DFT (LDA) gives orthorhombic Y2Rh2Zn(010) in No. 71 (8.7 Å slab) a work function of 3.34 eV. r2SCAN+SOC predicts that monoclinic Pt7Ag5(100) in No. 10 (11.9 Å slab) (remark: doubtful: it includes the strain energy of another functional's geometry) has a surface energy of 1.73 J/m2. mBEEF predicts that Cu substituting for Cd (next to 4 Se) in Cd4HgS3Se2 in Cm (1 in 12) (remark: doubtful: the moment doesn't fit the electron count, so bands are partly filled on this k-mesh) has a net spin moment of the cell of 0.556 μB and a largest spin moment on one atom of 0.204 μB. PET-MAD-S 1.6 (machine-learned potential) gives Mg4AlSn in P4/mmm a volume of 25.1 Å³/atom. DFT (r2SCAN) predicts that a mercury-on-gallium substitution in Ti2GaN MAX phase (substitution level 1/8) has a substitution energy of 0.98 eV. MACE-MPA-0 (machine-learned potential) gives a neutral scandium vacancy defect (site 2 of 2) in tetragonal Sc3Pd12Sn in No. 123 (32-atom simulation cell, with respect to the elemental phases) a formation energy of 4.78 eV. rVV10 predicts that orthorhombic PbAt2 in No. 36 has a bulk modulus of 17 GPa. HSE12s gives an atomically thin sheet of orthorhombic VSe5 in No. 63 (2L) (remark: doubtful: the k-mesh, or the interpolation on it, may be too coarse) a density of states within about 0.2 eV of the Fermi level of 0.067 states/eV per atom. DFT (r2SCAN) predicts that a bismuth-on-rhodium substitution in rhombohedral ZnRhF6 in No. 148 (substitution level 1/4) has a lattice constant a of 5.031 Å, a lattice constant c of 14.21 Å, a mean distance from the doped site to its 6 nearest neighbours of 2.228 Å and a change in volume per atom of 6.229 %. LDA (VWN) gives cubic LaPt4Ag in No. 216 a density of states within about 0.4 eV of the Fermi level of 0.594 states/eV per atom. DFT (LDA) predicts that tetragonal ordered Sr3In0.5Al0.5(100) in No. 139 (8.6 Å slab) (remark: doubtful: it includes the strain energy of another functional's geometry) has a surface energy of 0.63 J/m2. DFT (PBEsol) predicts that MgZn3SSe3 in P3m1 has a volume of 22.4 Å³/atom. OFR2 gives monoclinic Mg2Zn3Al2(110) in No. 12 (11.1 Å slab) a computed band gap of 0.00 eV. hybrid DFT (HSE06) predicts that a phosphorus-on-carbon substitution (next to 3 Nb and 3 Zr) in trigonal ZrNb3Al2C2 in No. 156 (substitution level 1/8) has a substitution energy of 1.30 eV. PET-OMat-S (machine-learned potential) gives a neutral nickel vacancy defect in tetragonal SrPdNiSb2 in No. 129 (30-atom simulation cell, with respect to the elemental phases) a formation energy of 0.18 eV. hybrid DFT (HSE06) predicts that a germanium-on-arsenic substitution (next to 4 Al) in trigonal GaAl3N2As2 in No. 156 (substitution level 1/8) has a density of states within about 0.4 eV of the Fermi level of 0.094 states/eV per atom. PBEsol+DMFT predicts that the (010) surface of VHf3NbC5 in Imm2 (4.5 Å film) has a largest lasting moment of a d shell in the paramagnet of 0.209 μB, a largest instantaneous moment of a d shell of 1.747 μB and a mass enhancement of the quasiparticles of 1.091. Experimentally, CdBr2 (R-3m) has a band gap of 4.5 eV. MS-PBEl predicts that monoclinic CdBr2 (cadmium bromide) in No. 12 has a computed band gap of 3.48 eV. DFT (r2SCAN) gives an antimony-on-lead substitution (next to 1 S and 5 Se) in tetragonal ordered PbSe0.5S0.5 in No. 129 (substitution level 1/16) (remark: doubtful) a substitution energy of 1.40 eV. DFT (PBEsol) predicts that the (11-20) surface of In2Al3P5 in R3m (8.0 Å film) has an ionization energy of 5.55 eV. r2SCAN+rVV10 predicts that a tungsten-on-molybdenum substitution in tetragonal Ti2MoSi2 in No. 127 (substitution level 1/6) has a density of states within about 0.4 eV of the Fermi level of 0.444 states/eV per atom. r2SCAN+D3(BJ)-ATM gives the (10-10) surface of MgSc4PtCu2 in R-3m (4.0 Å film) a work function of 3.21 eV. vdW-DF gives triclinic NiIrCu12 in No. 2 (remark: doubtful: it includes the strain energy of another functional's geometry) a formation energy of 0.08 eV/atom. SCAN+rVV10 gives hexagonal Hf6PtSe2 in No. 189 (remark: doubtful: it includes the strain energy of another functional's geometry) a formation energy of -0.83 eV/atom.